Calculated properties

Compound; Symmetry; Functional; Absorptance averaged over the solar spectrum in the opaque limit [%]; Visible light transmittance of a 10 nm film [%]; Width of the hyperbolic region [eV]; Mean ε2 over 800–2500 nm (interband only, no Drude term)
Rb2Cu2ZrSe4; #12; r²SCAN+rVV10; 72; 56; 0.00; 1.2
Hg2SnGeAs4; I-4; r²SCAN+rVV10; 57; 36; 0.00; 10
La3YP4; #65; r²SCAN+rVV10; 65; 47; 0.00; 9.3
KCd4As3; #166; r²SCAN+rVV10; 63; 47; 0.00; 3.5